Simulation summary

| Formula | Space group | System | Theory | Remark | Result |
|---|---|---|---|---|---|
| Ti3MnPd4 | P4/mmm | - | MS-PBEl | doubtful: it includes the strain energy of another functional's geometry | ΔHf -0.58 eV atom⁻¹ |
| CuBeSe2 | I-42d | -0.5% uniaxial strain along [110] | EV93 | - | electronic DOS in a window of about ±0.2 eV centered on the Fermi energy 0.701 states/eV per atom |
| BeCd5S6 | P3m1 | - | HSE06 | - | calculated direct gap Eg,dir 2.342 eV; mh* (harmonic average over directions) 0.510 m0 |
| CsTcF6 | R-3m | (0001) plane strained biaxially by +3% | PBEsol | doubtful: the average over energy may be far from the value at the Fermi level itself, and can even change the other way | electronic DOS in a window of about ±0.2 eV centered on the Fermi energy 1.971 states/eV per atom |
| ZrGe4SiN8 | I-4 | - | PBEsol | - | mean atomic volume 11.7 A^3/atom |
| Ga2Al6N4Sb3As | Cm | - | r²SCAN | doubtful: it includes the strain energy of another functional's geometry | ΔHf -0.43 eV atom⁻¹ |
| SrCuO2 | Cmcm | +2% [010] uniaxial strain, lateral dimensions fixed | r²SCAN | - | total magnetic moment per atom 0.25 Bohr magnetons per atom |
| WMn2InB4 | Pmmm | - | PET-OMat-S (machine-learned potential) | - | wavenumber of the lowest-lying optical phonon at the Brillouin zone centre (negative if imaginary) 65.07 cm^-1 |